Q: What does HSE06+D3(BJ)//r2SCAN+rVV10 give for Mg_2 supported on Si(100)(2×1)-H, two H per dimer (one on each dimer atom) (most stable configuration found, no reaction with the surface) (remark: the same calculation in r2SCAN+rVV10 missed its lab check)?
A: The per-atom atomization energy of the supported cluster, to free atoms and the bare surface is 0.58 eV.

Task: estimate the RPBE result for a 4-atom Bi cluster on Ru(0001) covered by a full monolayer of H in fcc hollow sites (most stable configuration found, no reaction with the surface) (remark: the same calculation in r2SCAN+rVV10 missed its lab check).
Answer: per-atom atomization energy of the supported cluster, to free atoms and the bare surface 2.09 eV and energy required to break up into separate 2- and 2-atom clusters on the surface -0.47 eV

Q: What does HSE06+D3(BJ)//r2SCAN+rVV10 give for a 6-atom Au cluster on β-Si3N4(10-10) with 4.5 NH2 and 4.5 NH per nm² (lowest form found, unreacted with the surface) (remark: the same calculation in r2SCAN+rVV10 missed its lab check)?
A: The per-atom atomization energy of the supported cluster, to free atoms and the bare surface is 2.54 eV and the energy required to break up into separate 4- and 2-atom clusters on the surface is 0.25 eV.

Q: What does rev-vdW-DF2 give for Pt_5 on ML 1T-PtSe2 (most stable configuration found, no reaction with the surface) (remark: the same calculation in r2SCAN+rVV10 missed its lab check; rests on an intact structure that is metastable against reacting with the surface; the program warned about an electronic state)?
A: The per-atom atomization energy of the supported cluster, to free atoms and the bare surface is 4.15 eV.

Task: estimate the GGA-PBEsol result for a 3-atom Sn cluster on Rh(111) (lowest form found, unreacted with the surface) (remark: the same calculation in r2SCAN+rVV10 missed its lab check; the program warned about an electronic state).
Answer: per-atom atomization energy of the supported cluster, to free atoms and the bare surface 5.09 eV